Compound; Symmetry; Case; Method; Remark; Result
Ti5C4O; R-3m; substitutional N on the C site (N_{C}) (site 1 of 2), 1 in 16; r2SCAN+rVV10; -; substitutional energy -1.76 eV
CuPS (010); Pnma; 3.5 Å film; r²SCAN; -; γ_surf 0.42 J/m²
La8P3Se5; R-3m; -; HSE; -; mean density of states in a window of roughly ±0.4 eV centred on EF 0.341 states/eV per atom
MoNb5Ti2 (100); I4/mmm; 6.8 Å film; SOGGA; -; work function Φ 4.63 eV
Sn3Ni2IrLa3 (10-10); P-62m; 12.8 Å film; MACE-MPA-0 (machine-learned potential); -; γ_surf 1.00 J/m²
Mo5NbTa2; I4/mmm; substitutional Hf on the Nb site (Hf_{Nb}), 1 in 4; r²SCAN; -; mean density of states in a window of roughly ±0.4 eV centred on EF 0.592 states/eV per atom
CuCo2As2O8; P-1; -; HSE; -; "computed E_LUMO − E_HOMO 2.810 eV; largest on-site spin moment 2.669 μB"
IrZr3Hf3Sb2; P31m; neutral Zr antisite on the Hf site (Zr_{Hf}), 27-atom cell, from the pure elements; r²SCAN; -; E_form -0.06 eV
thortveitite-type indium germanate; C2/m; substitutional Co on the In site (Co_{In}), 1 in 6; GGA-PBEsol; doubtful: the run may have ended in a false, metastable or unconverged electronic or spin state; substitutional energy 2.97 eV
Zr3SiGe2; C2/c; -; r²SCAN; -; atomic volume 18.4 A^3/atom
Ti6Ge2Si; P31m; neutral vacant Si site (Va_{Si}), 54-atom cell; HSE; -; mean density of states in a window of roughly ±0.4 eV centred on EF 0.462 states/eV per atom
B4PAsSb2 (11-20); R3m; 3.5 Å film; GGA-PBEsol; -; E_vac − E_CBM 4.15 eV